Task: estimate the rev-vdW-DF2 on r2SCAN+rVV10 geometries result for one Xe atom in hydrogenated amorphous silicon carbonitride (a-SiCN:H, 21 at.% H, Si46N32C26H28 cell) (at one cell's bottleneck, in a ring of 10 Si, 6 C and 4 N atoms, centred 1.83 Å from the nearest atom of the undisturbed glass, closest contact Xe to H 2.49 Å) (remark: not checked against measurements; the glass is a bond-switching model; counted from a lower form of the glass).
Answer: energy barrier for diffusion along the easiest path through the glass (highest point minus lowest-energy site) 1.77 eV

Task: estimate the r2SCAN on r2SCAN+rVV10 geometries result for one H2 molecule in amorphous WO3 (at one cell's bottleneck, centred 3.05 Å from the nearest atom of the undisturbed glass, closest contact H to O 3.07 Å) (remark: not checked against measurements; a learned potential made the glass; its cells are open ones, with large voids; a lower path may be missing; a structure isn't fully relaxed; the top is approximate, as no saddle converged).
Answer: energy barrier for diffusion along the easiest path through the glass (highest point minus lowest-energy site) 0.03 eV